DFT results

When ZrRh₆Ge₄ (P6̄m2) is calculated with DFT-r2SCAN, the field gradient Vzz (Zr) is -4.20 ×10²¹ V/m², the field gradient's asymmetry (Zr) is 0.00, the quadrupole coupling size (Zr) is 17.9 MHz and the highest NQR line (Zr) is 5.37 MHz.